the antipolar Pbca phase of HfO2 with Ca substituted on 6.25% of the cation sites and 3.12% of the O sites vacant for charge compensation (clamped to the polar phase's (001) plane at 0% biaxial strain, in its own lowest orientation, one quasi-random Hf30Ca2O62 cell) was studied in HSE06 on r²SCAN+rVV10 geometries (remark: not checked against measurements), where its energy relative to the polar Pca21 film equals -15.3 meV per formula unit.
Within r²SCAN+rVV10, one H2O molecule in ZrSiO4 in the amorphous state (at one cell's lowest site, centred 2.42 Å from the nearest atom of the undisturbed glass, closest contact H to O 1.60 Å, at rest) (remark: a learned potential made the glass; bonds of the glass change; for the intact gas, which may also react with the glass) is found to have a Bader charge of the molecule of 0.01 e, a longest bond length in the molecule of 1.007 Å, a largest displacement of an atom of the glass of 0.71 Å, a strain energy of the glass of 0.58 eV and a strain energy that stays once the gas is removed of 0.04 eV.
Mg incorporated on the Ga sublattice neighboring Si incorporated on the Ga sublattice in zinc-blende gallium(III) phosphide (space group No. 216) (charge 0, Cs symmetry, further mode above the host's phonon bands: the 2nd highest of 3, largest on a Mg with 4 P as neighbours) was studied in r2SCAN, where its harmonic wavenumber equals 416 cm-1.
Within r²SCAN on r²SCAN+rVV10 geometries, a B atom (bonded to 3 F, and to As of the surface) of intact adsorbed BF3 on clean GaAs(110) (coverage 0.74 per nm²) is found to have a Bader charge of B (ground state) of 2.25 e, a Bader charge of B (with the core hole, counting its charge) of 1.82 e and an adsorbate's gain of Bader electrons with the core hole (which overstates the charge transfer) of 0.79.
Within r2SCAN, a Zn atom (bonded to 5 O; 3.50 Å from the defect) at an O vacancy with one H 2.8 Å away (charge -1; as H on metal; the missing O was bonded to 3 In; the metals nearest to the vacant site are In at 1.4 Å, Zn at 2.0 Å, Zn at 2.4 Å, In at 2.5 Å and Zn at 3.2 Å) in amorphous ternary oxide containing indium and zinc in a mole ratio of 2 to 1 (remark: not checked against measurements; a learned potential made the glass; the structure isn't a minimum in HSE06; it may ionize in a larger cell; metals trap two of the electrons, and in HSE06 such forms are almost never as stable as charge +1; without the cell's charged background, about 0.2 eV higher per unit of positive charge; with the core hole its sign may differ) is found to have an initial-state Zn 1s binding-energy shift (relative to its element's mean in the defect-free film) of 0.04 eV and an initial-state Zn 1s binding-energy shift (relative to the same atom without the defect) of -0.06 eV.
Within LAK on r²SCAN geometries, a Ga atom (bonded to 4 O; 3.48 Å from the defect) at an O vacancy holding two H (charge 0; as two H on metals; the missing O was bonded to 2 Ga and 1 Zn; nearest metals Ga at 1.7 Å, Ga at 2.0 Å, Zn at 2.4 Å, Zn at 3.0 Å and Zn at 3.3 Å) in amorphous ternary oxide containing gallium and zinc in a mole ratio of 1 to 1 (remark: such values missed their lab check; a learned potential made the glass) is found to have a quadrupole coupling C_Q of ⁷¹Ga of 16.3 MHz.
Within r²SCAN ΔSCF on r²SCAN+rVV10 geometries, a C atom (in C2H5S; bonded to 2 H, C and S) of reacted EtSH (split into C3H8S (with CH3 from the slab, with no bond to the surface) and H (on O)) on α-cristobalite SiO2(101) surface with 4.9 OCH3 groups per nm² (coverage 0.61 per nm²) (remark: its lab check passed, but had no case like this; other products may be lower) is found to have a core-level C 1s binding energy (from the vacuum level of the adsorbate-free surface, calibrated to one measured line) of 290.37 eV.
Within rev-vdW-DF2//r²SCAN+rVV10, the reaction O-AlCl2* + H2O → O-AlCl(OH)* + HCl (co-reactant's ligand exchange; following O-H* + AlCl3 → O-AlCl2* + HCl; the grafted Al is bonded to one O and one OH of the surface) on OH-functionalized amorphous HfO2 (6.7 groups/nm²) (1.19 nm² cell) (remark: r2SCAN+rVV10 missed its lab check on barriers; a lower path may exist; one patch of a glass that a learned potential made; the barrier may be largely the molecule's release from another site) is found to have an activation barrier (from the adsorbed state) of 1.07 eV, a transition-state energy (relative to the separated reactants) of 0.21 eV, a reverse barrier (from the adsorbed products) of 0.23 eV and an overall barrier (largest rise from any state to a later one, desorption included) of 1.23 eV.
Within r²SCAN+rVV10, CH4 adsorbed on fluorinated rutile GeO2(110) with 5.6 terminal and 5.6 bridging F per nm² (coverage 0.93 per nm², intact) (remark: not checked against measurements; depends on the slab's thickness) is found to have an adsorption energy (negative if bound) of -0.15 eV.
Within r2SCAN, an O atom (bonded to 1 Ga and 3 Zn; 3.04 Å from the defect) at interstitial H (charge +1; as a hydroxyl; nearest metals Zn at 2.3 Å, Ga at 2.6 Å, Ga at 2.7 Å, In at 2.9 Å and Zn at 2.9 Å) in In-Ga-Zn oxide (amorphous, 1:1:4 metal atomic ratio) (remark: such values missed their lab check; a learned potential made the glass) is found to have a quadrupole coupling C_Q of ¹⁷O of 4.02 MHz and a field-gradient asymmetry η of 0.57.
Within HSE06, C incorporated on the O sublattice neighboring Mg incorporated on the Zr sublattice in m-zirconium oxide (charge +1, spin 1/2, on the O site with 3 Zr at a mean 2.09 Å, about C1 symmetry, nucleus: Zr with 7 O at 2.05 to 2.30 Å, 3.0 Å from the atom with the most spin) (remark: this charge is never the stable one; the isotropic part is numerically unsure by about 3 MHz; the isotropic part lacks core polarization) is found to have an isotropic ⁹¹Zr hyperfine coupling a of -25.9 MHz.
CH3CN* on CoSi2(111) (Si-terminated) with 5.4 N per nm² pre-adsorbed (1.12 nm² cell) was studied in rev-vdW-DF2 (remark: the surface itself rearranges; the layer has a lower arrangement that the search missed; may include a further rebuilding of the surface; the layer is metastable), where its shortest bond from adsorbate N to surface Si equals 1.88 Å, its longest C-H bond length within the adsorbate equals 1.12 Å, its C-C bond length within the adsorbate equals 1.43 Å and its C-N bond length within the adsorbate equals 1.16 Å.
Within r²SCAN+rVV10, Nb_6 supported on hydroxylated α-Al2O3 (0001) with 15.3 bridging OH/nm² (remark: this method missed its lab check; reactions weren't searched for, so a lower one may exist) is found to have an energy of a form that breaks surface bonds, relative to the lowest intact form of -1.64 eV.
Within r²SCAN+rVV10, an S atom (bonded to 4 F, and to 2 Ru of the surface) of intact adsorbed SF4 on (0001) face of ruthenium with 25% of its hcp hollows filled by oxygen in a 2×2 superstructure (coverage 0.99 per nm²) (remark: at best metastable, as a reacted form is lower; a bond of the surface opens) is found to have a shortest bond length S-F of 1.61 Å, a longest bond length S-F of 1.84 Å, a bond length S-Ru (to the surface) of 2.35 Å and a height above the adsorbate-free surface's top heavy atom of 0.8 Å.
H at the grain boundary of a Σ5 (001) twist bicrystal of fcc Ir (interstitial, 1.35 solute atoms per nm²) was studied in r²SCAN + Landauer transport (remark: this method missed its lab check on pure metals' clean boundaries; may not be converged), where its specific resistance added to the clean boundary's equals 0.013 fΩ m², its specific resistance equals 0.617 fΩ m², its mean electron reflection probability equals 55.6 % and its Landauer conductance per area equals 0.9005 ×10¹⁵ S/m².
the reaction BH3* + F* → BH2* + HF* on Pt(111) was studied in harmonic transition-state theory on optB88-vdW//rev-vdW-DF2 (remark: the same calculation in rev-vdW-DF2 missed its lab check on barriers; only an estimate, as no saddle converged), where its log10 of the backward rate constant in s⁻¹ (300 °C, per site at unit coverages) equals 5.2.